DFT results

[r2SCAN] glassy InGaZnO4, O atom (bonded to 2 In and 1 Ga; to 3 In and 1 Ga without the defect; 3.64 Å from the defect) at interstitial H (charge -1; as a hydroxyl; nearest metals Ga at 2.4 Å, Zn at 2.7 Å, In at 2.7 Å, Ga at 2.9 Å and Ga at 3.0 Å) (remark: not checked against measurements; a learned potential made the glass; metals trap two of the electrons, and in HSE06 such forms are almost never as stable as charge +1; includes a lasting rearrangement of the glass; without the cell's charged background, about 0.2 eV higher per unit of positive charge; with the core hole its sign may differ): ΔE_B(O 1s, initial state) with respect to the pristine-film O average = -0.05 eV, initial-state O 1s core-level binding energy shift relative to the same atom in the defect-free structure = -0.51 eV